Calculated properties

* Mo2Zn3O9 in P21/m, no. 11, bismuth at the zinc position (site 2 of 3), on 1 of 6 sublattice sites: LDA net spin moment of the cell 1 μB
* AlIn2PAs2 in P-3m1, no. 164: r2SCAN density of states within about 0.2 eV of the Fermi level 0.465 states/eV per atom
* CaCu2GeSe4 in I-42m, (100) surface, 6.1 Å film: r2SCAN surface energy 0.61 J/m2
* MoYO3 in Pnma, no. 62, (100) face, slab thickness = 11.8 Å: HSE06 (remark: not the ground state) mean distance to the nearest neighbour 2.086 Å, distance between the film's outermost nuclei 10.35 Å, shortest distance between two atoms 1.979 Å
* Ba2NF in R-3m, (10-10) surface, 5.7 Å film: PBEsol work function 2.04 eV
* AuCuRb2Cl6 in I4/mmm, no. 139: PBEsol+DMFT largest lasting moment of a d shell in the paramagnet 0.000 μB, largest instantaneous moment of a d shell 0.244 μB
* Ir2RhCo3 in P3m1, (11-20) surface, 3.9 Å film: PBEsol work function 4.73 eV
* AgAuCa4N2 in Amm2, no. 38, (010) face, slab thickness = 7.0 Å: HSE06 ionization potential 3.20 eV
* CoY2MgO6 in R-3, no. 148, (11-20) face, slab thickness = 8.1 Å: HSE06 (remark: doubtful: it includes the strain energy of another functional's geometry) surface energy 1.11 J/m2
* Al4Ni3Co2Ti in P4mm, no. 99, lead at the aluminum position (site 3 of 4), on 1 of 16 sublattice sites: TM density of states within about 0.4 eV of the Fermi level 0.681 states/eV per atom
* calcium metagermanate wollastonite in P-1, no. 2, bismuth at the germanium position (site 2 of 3), on 1 of 6 sublattice sites: MACE-MPA-0 (machine-learned potential) substitution energy 3.32 eV
* AlAu3Pd in C2/m, no. 12, neutral antisite palladium on the gold sublattice (next to 1 Al, 7 Au and 4 Pd), vs. pure elements, 30 atoms/cell: r2SCAN formation energy -0.29 eV
* CaHOAt in C2/m, no. 12, (010) face, slab thickness = 8.3 Å: HSE06 ionization potential 6.21 eV
* AlB2-type Ga2Ba in P6/mmm, no. 191, neutral barium-site vacancy, 24-site supercell: r2SCAN+SOC density of states within about 0.4 eV of the Fermi level 0.567 states/eV per atom
* Au6Sr2Ba in P6/mmm, no. 191: r2SCAN formation energy -0.80 eV/atom
* ZnSrSi in P63/mmc, no. 194, neutral strontium-site vacancy, 24-site supercell: r2SCAN mean outward shift of the defect site's first shell of neighbours -0.020 Å, largest shift of a host atom 0.080 Å
* Hf4C3N, (110) film, about 11 Å thick ({100} on the underlying cubic axes): HSEsol calculated band gap 0.00 eV
* Ca2AgAu3Ge2S4Se4 in P2: PBEsol (remark: doubtful: it relaxed to a cell whose proportions differ from the given one's by over 8%) calculated band gap 0.63 eV
* AlInAg2Sc4 in R-3m, no. 166, (10-10) face, slab thickness = 5.6 Å: r2SCAN+D3(BJ)-ATM work function 3.70 eV
* Ag3ScAs2O7N in Cm, no. 8, distant dopant pair: r2SCAN+rVV10 (remark: doubtful: it includes the strain energy of another functional's geometry) interaction energy of the pair (negative for attraction) -0.477 eV
* TiZr2GeO8 in Cmmm, no. 65, (010) face, slab thickness = 10.0 Å: HSE06 electron affinity 5.28 eV
* GaAl2P2As in Imm2, no. 44: LDA calculated band gap 1.35 eV
* infinite-layer NiLaO2, silver at the nickel position, on 1 of 8 sublattice sites: r2SCAN lattice constant a 3.974 Å, lattice constant c 3.389 Å, mean distance from the doped site to its 4 nearest neighbours 2.302 Å, change in volume per atom 1.819 %
* Pt4S2Se3Te3 in Cm, sheet, 1 layer: rVV10 (remark: doubtful) ionization potential 4.42 eV